First-principles data

We ran DFT-PBEsol on Y2ScInN4 [Cmmm] (-1.2% biaxial strain in the (001) plane) (remark: doubtful) and found that its mean high-frequency relative permittivity is 10.10 and its zero-frequency electronic refractive index (directional average) is 3.178. We ran HISS on C<sub>3</sub>Ge<sub>2</sub>Pb<sub>5</sub> [I-4m2, no. 119] (remark: doubtful) and found that its density of states within about 0.2 eV of the Fermi energy is 0.162 states/eV per atom. We ran r2SCAN+SOC on RuV<sub>4</sub>W [P4/mmm, no. 123] and found that its volume is 13.6 Å³ per atom. When SnS2 [R-3m] (-0.8% biaxial strain in the (0001) plane) is calculated with PET-MAD-S 1.6+D3(BJ) (machine-learned potential), the strain energy is 1.543 meV per atom and the mean in-plane stress (negative in compression) is -1.365 GPa.